Simulation summary

| Formula | System | Functional | Remark | Result |
|---|---|---|---|---|
| methylated amorphous SiO2 (a model of SiOCH), with 2.8 Si-CH3 and 1.4 OH per nm² | dicobalt hexacarbonyl tert-butylacetylene adsorbed on a full inhibitor layer of (dimethylamino)trimethylsilane (bound by SiMe3(NMe2) + H* → SiC3H9* + C2H7N; 0.7 per nm²), 1.45 nm² cell, gas at 10 Pa | transition-state theory on HSE06-D3(BJ)//r2SCAN+rVV10 | not checked against measurements; one patch of a glass that a learned potential made; the slab may have a lower form; with estimated vibrations | log10 of the equilibrium fractional coverage by the intact molecule at 250 °C, ignoring reactions -7.8 |
| amorphous HfO₂ with 6.7 OH/nm² | reaction O-H* + Hf(NMe2)4 → O-Hf(NMe2)3* + HNMe2 (Hf(NMe2)4 = tetrakis(dimethylamido)hafnium) at a full inhibitor layer of 1,2-ethanedithiol (bound by ethanedithiol + OH* → C2H5S2* + H2O; 3.3 per nm²), less one molecule per cell,, 1.19 nm² surface unit cell | r2SCAN+rVV10 | not checked against measurements; from a constrained structure, not a true saddle; one patch of a glass that a learned potential made | transition-state energy relative to the separated reactants -1.51 eV; inhibitor-induced shift in transition-state energy (inhibited minus uninhibited surface, each at its best site) 0.54 eV |
| clean Cu(100) | bis(ethylcyclopentadienyl)ruthenium adsorbed on a full inhibitor layer of butanethiol (bound by BuSH → C4H9S* + ½ H2; 5.9 per nm²), 1.01 nm² surface unit cell | rev-vdW-DF2//r2SCAN+rVV10 | not checked against measurements; crowded by its periodic images | energy change on adsorption of the intact molecule (negative if bound) -0.65 eV |
| bare TiN(100) | reaction Ru(cymene)(chd) → Ru(cymene)* + chd* (Ru(cymene)(chd) = (1,3-cyclohexadiene)(p-cymene)ruthenium) at a full inhibitor layer of acetylacetone (enol) (bound by Hacac → C5H7O2* + ½ H2; 3.4 per nm²), less one molecule per cell,, 1.78 nm² cell | optB88-vdW//r2SCAN+rVV10 | not checked against measurements; from a constrained structure, not a true saddle | transition-state energy relative to the separated reactants 4.16 eV |
| Ru(0001) + (2×2)-O_hcp at θ = 1/4 | reaction MoO2Cl2 → MoO2Cl* + Cl* at a full inhibitor layer of butanethiol (bound by BuSH → C4H9S* + ½ H2; 5.7 per nm²), 1.76 nm² surface unit cell | rev-vdW-DF2//r2SCAN+rVV10 | not checked against measurements; from a constrained structure, not a true saddle; the inhibitors move aside, over an unknown barrier; the top may be a constrained point on the way into the layer | transition-state energy relative to the separated reactants 1.42 eV |
| Si(100)-(2×1), with one H on each dimer atom, carrying the product of Ru(dmbd)(CO)3 → Ru(dmbd)(CO)2* + CO | H2 adsorbed, cell footprint 1.18 nm², gas pressure set to 10 Pa | transition-state theory on ωB97M-V//r2SCAN+rVV10 | not checked against measurements | log10 of the equilibrium fractional coverage by the intact molecule at 250 °C, ignoring reactions -7.2 |
| amorphous Al₂O₃ with 7.2 OH/nm² | reaction SiMe2Cl2 → SiMe2Cl* + Cl* (with one of the surface's OH pulled off it and onto the Si in the product's settled form, so that the unit has no bond to the surface; SiMe2Cl2 = dichlorodimethylsilane), cell footprint 1.11 nm², gas pressure set to 10 Pa | transition-state theory on r2SCAN+rVV10 | this method missed its lab check on sticking probabilities; a lower path may exist; one patch of a glass that a learned potential made; the slab has a lower form; with estimated vibrations | log10 of the pre-exponential factor for the reaction from the adsorbed state in s⁻¹ at 250 °C 13.0; decadic logarithm of the rate coefficient in s⁻¹ for reaction out of the adsorbed state at 250 °C 1.2 |
| clean Mo(110) | reaction MoO2Cl2 → MoO2Cl* + Cl* at a full inhibitor layer of iodoethane (bound by EtI → C2H5* + I*; 2.6 per nm²), less one molecule per cell,, cell footprint 1.54 nm², gas pressure set to 10 Pa | transition-state theory on rev-vdW-DF2//r2SCAN+rVV10 | not checked against measurements; an upper limit; its electronic state is in doubt; the inhibitors move aside, over an unknown barrier; with estimated vibrations | log10 of the site-normalized net reaction rate in s⁻¹ at 250 °C, with competing channels neglected 4.2; log10 of the site-normalized net reaction rate in s⁻¹ at 400 °C, with competing channels neglected 4.2; log10 of the site-normalized net reaction rate in s⁻¹ at 550 °C, with competing channels neglected 4.1 |
| clean W(110) | WOCl4 adsorbed on a full inhibitor layer of aniline (bound by aniline → C6H6N* + ½ H2; 2.7 per nm²), less one molecule per cell,, 1.48 nm² surface unit cell | transition-state theory on rev-vdW-DF2//r2SCAN+rVV10 | not checked against measurements; with estimated vibrations | Arrhenius desorption activation energy of the intact molecule at 400 °C 4.34 eV; log10 of the rate coefficient for molecular desorption in s⁻¹ at 250 °C -24.1; log10 of the rate coefficient for molecular desorption in s⁻¹ at 400 °C -14.8; log10 of the rate coefficient for molecular desorption in s⁻¹ at 550 °C -8.9 |
| NH₂/OH/NH-terminated amorphous Si₂N₂O (1.7, 3.4 and 3.4 groups/nm², respectively) | reaction N-H* + Hf(NMe2)4 → N-Hf(NMe2)3* + HNMe2 (Hf(NMe2)4 = tetrakis(dimethylamido)hafnium) at a full inhibitor layer of (dimethylamino)trimethylsilane (bound by SiMe3(NMe2) + H* → SiC3H9* + C2H7N; 2.5 per nm²), 1.18 nm² surface unit cell | r2SCAN+rVV10 | not checked against measurements; its edge-sharing tetrahedra may be unusually reactive; one patch of a glass that a learned potential made; the slab has a lower form | transition-state energy relative to the separated reactants 1.30 eV; E_a from the adsorbed state 1.99 eV; inhibitor-induced shift in transition-state energy (inhibited minus uninhibited surface, each at its best site) 2.44 eV; reaction energy to the adsorbed products, relative to the separated reactants 0.90 eV; reaction energy from the separated reactants to the separated products 0.93 eV |
| bare NiSi(010), in the setting Pnma, whose b is the shortest axis | MoO2Cl2 adsorbed on a full inhibitor layer of aniline (bound by aniline → C6H6N* + H*; 2.7 per nm²), 1.13 nm² cell | transition-state theory on r2SCAN+rVV10 | not checked against measurements; the slab has a lower form; with estimated vibrations | Arrhenius desorption activation energy of the intact molecule at 400 °C 3.02 eV; log10(A_des / s⁻¹) for molecular desorption at 400 °C 18.2; log10 of the rate coefficient for molecular desorption in s⁻¹ at 250 °C -10.9; log10 of the rate coefficient for molecular desorption in s⁻¹ at 400 °C -4.4; log10 of the rate coefficient for molecular desorption in s⁻¹ at 550 °C -0.3 |
| amorphous MoO3 with 4.1 OH per nm² (a model of molybdenum's native oxide) | Mo(C6H6)2 adsorbed, 1.46 nm² cell | r2SCAN+rVV10 | one patch of a glass that a learned potential made | d(Mo_ads–O_surf), shortest 2.05 Å; maximum fractional increase in the molecule's Mo-C bond length upon adsorption 5 %; total Bader charge of the adsorbed molecule 1.71 e |
| non-crystalline Si₃N₄ with 4.3 surface NH₂ and 4.3 surface NH per square nanometer | reaction N-H* + MoCl5 → N-MoCl4* + HCl at a full inhibitor layer of butyltrihydroxysilane (bound by Si(nBu)(OH)3 + NH2* → SiC4H11O3* + NH3; 3.4 per nm²), cell footprint 1.16 nm², gas pressure set to 10 Pa | transition-state theory on rev-vdW-DF2//r2SCAN+rVV10 | not checked against measurements; a higher saddle may lie on the way; from a constrained structure, not a true saddle; its edge-sharing tetrahedra may be unusually reactive; its electronic state is in doubt; one patch of a glass that a learned potential made; the separated products may be too high; the slab has a lower form; with estimated vibrations | log10 of the site-normalized net reaction rate in s⁻¹ at 250 °C, with competing channels neglected -26.8; log10 of the site-normalized net reaction rate in s⁻¹ at 400 °C, with competing channels neglected -21.3; log10 of the site-normalized net reaction rate in s⁻¹ at 550 °C, with competing channels neglected -17.8 |
| disordered RuO2 layer on Ru(0001), with 3.8 OH per nm² (a model of ruthenium's native oxide) | reaction MoCl5 → MoCl4* + Cl* at a full inhibitor layer of aniline (bound by aniline + OH* → C6H6N* + H2O; 3.8 per nm²), less one molecule per cell,, 1.57 nm² cell, gas at 10 Pa | transition-state theory on rev-vdW-DF2//r2SCAN+rVV10 | not checked against measurements; from a constrained structure, not a true saddle; its electronic state is in doubt; one patch of a glass that a learned potential made; the product can fall back, so it assumes a further step that takes 1 s; with estimated vibrations | log10 of the site-normalized net reaction rate in s⁻¹ at 250 °C, with competing channels neglected 4.1; log10 of the site-normalized net reaction rate in s⁻¹ at 400 °C, with competing channels neglected 3.5; log10 of the site-normalized net reaction rate in s⁻¹ at 550 °C, with competing channels neglected 0.3 |